In2Rh4LaCa (P-6m2), (11-20) surface, slab thickness = 4.5 Å | DFT-r2SCAN | mean distance to the nearest neighbour: 2.631 Å | distance between the film's outermost nuclei: 2.874 Å | shortest distance between two atoms: 2.480 Å
ZrSc3 (P6_3/mmc), (0001) surface, slab thickness = 7.6 Å | DFT-r2SCAN | mean distance to the nearest neighbour: 3.118 Å | distance between the film's outermost nuclei: 5.006 Å | shortest distance between two atoms: 3.094 Å
AlCuAuMn (F-43m), (110) surface, slab thickness = 6.5 Å | DFT-PBEsol | mean distance to the nearest neighbour: 2.603 Å | distance between the film's outermost nuclei: 4.530 Å | shortest distance between two atoms: 2.576 Å
Ca4Se3 (R-3m), (10-11) surface, slab thickness = 10.6 Å | DFT-r2SCAN | mean distance to the nearest neighbour: 2.823 Å | shortest distance between two atoms: 2.700 Å
CaSr6Ba2 (C2/m), (110) surface, slab thickness = 10.8 Å | DFT-r2SCAN | mean distance to the nearest neighbour: 4.164 Å | distance between the film's outermost nuclei: 9.377 Å | shortest distance between two atoms: 4.100 Å
WSrBa2O6 (C2/m), (010) surface, slab thickness = 9.0 Å | DFT-HSE06 | mean distance to the nearest neighbour: 2.113 Å | distance between the film's outermost nuclei: 8.497 Å | shortest distance between two atoms: 1.801 Å
VLiSi2O6 (C2/c), (001) surface, slab thickness = 7.4 Å | DFT-r2SCAN | mean distance to the nearest neighbour: 1.673 Å | distance between the film's outermost nuclei: 6.693 Å | shortest distance between two atoms: 1.564 Å
ZrS2Br2 (P-1), isolated sheet, 1L | r2SCAN+D3(BJ) | mean distance to the nearest neighbour: 2.430 Å | height between the outermost atoms: 3.971 Å | lattice constant a: 6.761 Å | lattice constant b: 12.07 Å